First-principles data

compound  case  functional  remark  threshold defect concentration (lowering the lattice thermal conductivity at 300 K by 10%) [cm⁻³]  threshold defect concentration (lowering the lattice thermal conductivity at 300 K by 50%) [cm⁻³]
3C-CSi  Zr_Si center, zero net charge  PBEsol (partly with r2SCAN force constants) + T-matrix and Boltzmann transport  the same calculation in r2SCAN missed its lab check; may not be converged in the phonon mesh; from a small supercell, whose images affect the defect strongly  1.6e+18  5e+19